Calculated properties

crystal  symmetry  method  result
MgFeAlTe4  P3m1  r2SCAN  gain of a non-collinear order over the lowest collinear one 19.9 meV per magnetic atom; gain of a non-collinear order with the crystal held 24.9 meV per magnetic atom; gain of a non-coplanar order over the lowest flat or collinear one 0.0 meV per magnetic atom; gain of the lowest order found, collinear or not, over the try's own 19.9 meV per magnetic atom; angle between the nearest spins that lie on no one line 120 °; net moment per magnetic atom with spins free to turn 0.00 μB
Cu3Be2O5  P42/mmc  r2SCAN+U  gain of a non-collinear order over the lowest collinear one 0.0 meV per magnetic atom; gain of a non-collinear order with the crystal held 0.0 meV per magnetic atom; gain of a non-coplanar order over the lowest flat or collinear one 0.0 meV per magnetic atom; gain of the lowest order found, collinear or not, over the try's own 0.0 meV per magnetic atom; net moment per magnetic atom with spins free to turn 0.00 μB; magnetisation with spins free to turn 0.00 T
Fe2MoO6  R3m, #160  r2SCAN  gain of a non-collinear order over the lowest collinear one 10.7 meV per magnetic atom; gain of a non-collinear order with the crystal held 20.9 meV per magnetic atom; gain of a non-coplanar order over the lowest flat or collinear one 0.0 meV per magnetic atom; gain of the lowest order found, collinear or not, over the try's own 12.2 meV per magnetic atom; angle between the nearest spins that lie on no one line 120 °; net moment per magnetic atom with spins free to turn 0.00 μB